the gas-phase reaction GaCl2(NHMe) → GaHCl2 + HN=CH2 was studied in PBE0-D3(BJ) (remark: not checked against measurements), where its ΔH‡_298K for a single step equals 180.0 kJ/mol and its Δ‡S (one step, 298 K, 1 bar) equals -14 J/(mol K). Within ωB97M-V//PBE0-D3(BJ), the gas-phase reaction Ti(NHtBu)(NMe2)3 → Ti(NH2)(NMe2)3 + Me2C=CH2 (remark: not checked against measurements) is found to have a ΔH‡_298K for a single step of 286.0 kJ/mol, a Gibbs free energy of activation at 298 K and 1 bar (one step) of 287 kJ/mol, a Gibbs free energy of activation at 500 K and 1 bar (one step) of 288 kJ/mol and a Gibbs free energy of activation at 700 K and 1 bar (one step) of 289 kJ/mol. the gas-phase reaction Mg(NMe2)2 → MgH(NMe2) + MeN=CH2 was studied in PBE0-D3(BJ) (remark: not checked against measurements; the saddle lies below the separated products), where its ΔH‡_298K for a single step equals 117.6 kJ/mol and its Δ‡S (one step, 298 K, 1 bar) equals 7 J/(mol K). the gas-phase reaction GeH3(NHtBu) → GeH3(NH2) + Me2C=CH2 was studied in ωB97M-V//PBE0-D3(BJ) (remark: not checked against measurements), where its ΔH‡_298K for a single step equals 281.6 kJ/mol, its Gibbs free energy of activation at 298 K and 1 bar (one step) equals 281 kJ/mol, its Gibbs free energy of activation at 500 K and 1 bar (one step) equals 281 kJ/mol and its Gibbs free energy of activation at 700 K and 1 bar (one step) equals 281 kJ/mol. the gas-phase reaction Hf(N(CH3)2)3Cp + Si(NH2)4 → Hf(NHSi(NH2)3)(N(CH3)2)3 + CpH (second reactant: a molecular model of an amino group; surface modeled: silicon nitride) was studied in PBE0-D3(BJ)//ωB97X-D3(BJ) (remark: not checked against measurements; another of the model's groups binds in the highest saddle, which may lie too low), where its Δ‡H at 298 K (singlet PES, referenced to separated reactants) equals 56.5 kJ/mol. the gas-phase reaction Si(CH3)3(N(CH3)2) + Si(OH)2(OSiH3)2 → Si(CH3)3(OSi(OH)(OSiH3)2) + HN(CH3)2 (second reactant: a molecular model of a geminal silanol; surface modeled: silica) was studied in ωB97M-V//ωB97X-D3(BJ) (remark: not checked against measurements), where its Δ‡H at 298 K (singlet PES, referenced to separated reactants) equals 18.5 kJ/mol. Within PW6B95-D3(BJ)//ωB97X-D3(BJ), the gas-phase protolysis Rh(CH2CHCH2)3 + CH3CH(CH3)OH → Rh(CH3CH(CH3)O)(CH2CHCH2)2 + CH3CHCH2 (remark: the same calculation in ωB97M-V missed its lab check on activation energies; the saddle lies below the separated products) is found to have a Δ‡H at 298 K (singlet PES, referenced to separated reactants) of 53.1 kJ/mol. Within ωB97M-V//PBE0-D3(BJ), the gas-phase reaction SiH3(NEt2) + NH3 → SiH3(NH2) + HNEt2 (remark: not checked against measurements; the barrier from the reactants' complex may be much higher) is found to have a single-step enthalpy barrier at 298 K from separated reactants of 105.4 kJ/mol, a single-step activation free energy from separated reactants at 298 K and 1 bar of 157 kJ/mol, a single-step activation free energy from separated reactants at 500 K and 1 bar of 192 kJ/mol and a single-step activation free energy from separated reactants at 700 K and 1 bar of 226 kJ/mol. Within r2SCAN-D4//ωB97X-D3(BJ), gas-phase ligand exchange between WCl5 and SiH2Cl2 to form WHCl4 and SiHCl3 (remark: not checked against measurements; strong spin-orbit coupling is left out) is found to have an enthalpy of the doublet transition state relative to the separated reactants at 298 K of 53.4 kJ/mol. gas-phase ligand exchange between SiBr4 and SiH2Cl2 to form SiBr3Cl and SiH2BrCl was studied in r2SCAN-D4//ωB97X-D3(BJ) (remark: not checked against measurements), where its Δ‡H at 298 K (singlet PES, referenced to separated reactants) equals 179.1 kJ/mol. Within PW6B95-D3(BJ)//ωB97X-D3(BJ), the gas-phase oxidative addition MoCp2 + SiH2Cl2 → MoH(SiHCl2)Cp2 (remark: the same calculation in ωB97M-V missed its lab check on activation energies) is found to have a transition-state enthalpy relative to the separated reactants at 298 K for the triplet pathway of -9.3 kJ/mol. Within ωB97M-V//PBE0-D3(BJ), the gas-phase reaction Zr(OEt)4 + H2O → Zr(OH)(OEt)3 + EtOH (remark: not checked against measurements; the saddle lies below the separated products; the reactants first form a complex; the barrier from the reactants' complex may be much higher) is found to have a single-step enthalpy barrier at 298 K from separated reactants of -11.7 kJ/mol, a single-step activation free energy from separated reactants at 298 K and 1 bar of 37 kJ/mol, a single-step activation free energy from separated reactants at 500 K and 1 bar of 71 kJ/mol and a single-step activation free energy from separated reactants at 700 K and 1 bar of 103 kJ/mol. Within ωB97M(2)//PBE0-D3(BJ), the gas-phase reaction ZnH(SiH3) → Zn + SiH4 (remark: not checked against measurements) is found to have a ΔH‡_298K for a single step of 277.9 kJ/mol. Within r2SCAN-D4//PBE0-D3(BJ), the gas-phase reaction Ge(NiPr2)4 → Ge(NHiPr)(NiPr2)3 + propene (remark: not checked against measurements) is found to have a ΔH‡_298K for a single step of 250.5 kJ/mol. Within r2SCAN-D4//PBE0-D3(BJ), the gas-phase reaction ZnH(OtBu) → Zn + tBuOH (remark: not checked against measurements) is found to have a ΔH‡_298K for a single step of 248.4 kJ/mol. Within ωB97M-V//ωB97X-D3(BJ), the protonolysis reaction SiH2I2(g) + N2H4(g) → SiHI2NHNH2(g) + H2(g) (remark: this method missed its lab check on activation energies) is found to have a Δ‡H at 298 K (singlet PES, referenced to separated reactants) of 126.0 kJ/mol.